crystal	case	functional	remark	result
gaseous W(CO)3	name: tricarbonyltungsten	r2SCAN-D4//ωB97X-D3(BJ)	-	adiabatic electron affinity EA_ad 1.90 eV
gaseous Zr(NHMe)(NMe2)2	name: bis(dimethylamido)(methylamido)zirconium	ωB97M-V//ωB97X-D3(BJ)	not checked against measurements	EA (adiabatic, to the rearranged anion) 0.10 eV
gaseous Co(CO)4	name: tetracarbonylcobalt	B2GP-PLYP-D3(BJ)//ωB97X-D3(BJ)	not checked against measurements; the double hybrid and the other functionals disagree; spin-contaminated; this method's vertical and adiabatic electronic energies are in an impossible order, so at least one is poor	adiabatic electron affinity EA_ad 6.33 eV; anion vertical electron detachment energy (VEDE) 6.25 eV
gaseous TiCl4(thf)	name: tetrachloro(tetrahydrofuran)titanium	ωB97M-V//ωB97X-D3(BJ)	not checked against measurements; far from the other functionals	adiabatic electron affinity EA_ad 2.86 eV; anion vertical electron detachment energy (VEDE) 3.29 eV
gaseous CoI(CO)3	name: tricarbonyliodocobalt	ωB97M-V//ωB97X-D3(BJ)	not checked against measurements; unsure, as CCSD(T) disagrees; a ground state's spin is unsure	adiabatic electron affinity EA_ad 1.92 eV
gaseous TaF3(NiPr2)	name: (diisopropylamido)trifluorotantalum	ωB97M-V//ωB97X-D3(BJ)	not checked against measurements	EA (adiabatic, to the rearranged anion) 1.12 eV
gaseous TiCpF2	name: (cyclopentadienyl)difluorotitanium	CCSD(T)//ωB97X-D3(BJ)	not checked against measurements; a ground state's spin is unsure	adiabatic electron affinity EA_ad 0.48 eV; anion vertical electron detachment energy (VEDE) 0.87 eV
gaseous NbCl5(NCMe)	name: (acetonitrile)pentachloroniobium	ωB97M-V//ωB97X-D3(BJ)	not checked against measurements; the ion may have a lower form	AEA (anion consists of loosely bound fragments) 3.10 eV
gaseous As(NEtMe)(OH)	name: (ethylmethylamido)(hydroxo)arsenic	ωB97M-V//ωB97X-D3(BJ)	not checked against measurements	adiabatic electron affinity EA_ad 0.89 eV
gaseous NiCl2(NCMe)	name: (acetonitrile)dichloronickel	ωB97M-V//ωB97X-D3(BJ)	not checked against measurements; the ion may have a lower form	AEA (anion consists of loosely bound fragments) 2.51 eV
gaseous BH2(OH2)	name: aquadihydridoboron	CCSD(T)//ωB97X-D3(BJ)	not checked against measurements; the neutral has a lower form; this method's vertical and adiabatic electronic energies are in an impossible order, so at least one is poor	AEA (anion consists of loosely bound fragments) 3.53 eV
gaseous Mn(NH2)(CO)3	name: amidotricarbonylmanganese	B2GP-PLYP-D3(BJ)//ωB97X-D3(BJ)	not checked against measurements; the double hybrid and the other functionals disagree; spin-contaminated	adiabatic electron affinity EA_ad 0.66 eV; anion vertical electron detachment energy (VEDE) 0.98 eV
gaseous Mn(CF3)(CO)5	name: pentacarbonyl(trifluoromethyl)manganese	ωB97M-V//ωB97X-D3(BJ)	not checked against measurements	AEA (anion consists of loosely bound fragments) 0.99 eV
gaseous Cr(CO)4(NCMe)	name: (acetonitrile)tetracarbonylchromium	ωB97M-V//ωB97X-D3(BJ)	not checked against measurements; the ion may have a lower form	EA (adiabatic, to the rearranged anion) 1.11 eV
gaseous AsMe2(OiPr)	name: isopropoxydimethylarsine	r2SCAN-D4//ωB97X-D3(BJ)	not checked against measurements; the ion is at best metastable	adiabatic electron affinity EA_ad -0.43 eV; anion vertical electron detachment energy (VEDE) 0.97 eV
gaseous Al(Me-amd)2	name: bis(N,N'-dimethylacetamidinato)aluminium	ωB97M-V//ωB97X-D3(BJ)	not checked against measurements	EA (adiabatic, to the rearranged anion) 0.42 eV